Calculated properties

Calculations on a surface Zn atom (bonded to 4 O; 1.4 Å below the adsorbate-free surface's top heavy atom) beside reacted SiH2I2 (split into H2ISi (on O) and I (on Zn)) on clean a-InGaZnO4 slab (θ = 0.86 nm⁻²) with HSE06 ΔSCF on r²SCAN+rVV10 geometries (remark: its lab check passed, but had no case like this; one small patch, and a learned potential made the glass; other products may be lower) yield a binding energy offset of the zinc 2p3/2 photoemission peak from the substrate's own peak of 0.16 eV.
With r²SCAN ΔSCF on r²SCAN+rVV10 geometries, we obtain for a surface Zn atom (bonded to 3 O, and to N of the adsorbate; 1.6 Å below the adsorbate-free surface's top heavy atom) beside intact adsorbed aniline on hydroxylated (0001) surface of wurtzite ZnO with 5.6 bridging OH groups per nm² (θ = 0.92 nm⁻²) (remark: the slab has an unscreened polarization field; the slab's own field lowers the top's lines by roughly 0.2 eV against the substrate's; a bond of the surface opens) a binding energy offset of the zinc 2p3/2 photoemission peak from the substrate's own peak of 0.19 eV and a Zn 2p3/2 core-level shift excluding final-state screening, relative to the same line of the substrate of 0.24 eV.